Computed values

1. HfTa2Se4 (space group #58): r2SCAN+rVV10 atomic volume 20.1 Å³ per atom